First-principles data

## magnesium at the (21-31) twin interface in hexagonal close-packed ruthenium, with 1.07 solute atoms per square nanometre
DFT-PBEsol results
remark: the same calculation in r2SCAN missed its lab check
min. E_seg, E(most stable segregation site) − E(most stable site in bulk Ru): -0.87 eV